At the HSE06 hybrid DFT level, Al on Zr's site next to F on O's site in monoclinic ZrO2 (space group P21/c) (charge +1, spin 1/2, on the O site with 3 Zr at a mean 2.09 Å, about C1 symmetry, nucleus: Zr with 7 O at 2.03 to 2.32 Å, 2.13 Å from the atom with the most spin) (remark: a lower, rearranged state exists; the isotropic part lacks core polarization) shows a ⁹¹Zr dipolar hyperfine term T (A∥ = a_iso + 2T) of 0.58 MHz.

At the DD-PBE0 on HSE06 geometries level, a Ti_Hf-C_O pair in HZO (HfZrO4) (space group Pc, monoclinic) (polar orthorhombic phase, Hf and Zr in alternate (001) planes, charge -1, spin 1/2, on the O site with 2 Hf and 1 Zr at a mean 2.11 Å, about C1 symmetry, nucleus: Zr with 6 O at 2.03 to 2.32 Å and 1 C at 2.27 Å, 2.27 Å from the atom with the most spin) (remark: hardly checked against measurements for such a metal; this charge is never the stable one; the isotropic part lacks core polarization) shows a ⁹¹Zr dipolar hyperfine term T (A∥ = a_iso + 2T) of -1.85 MHz.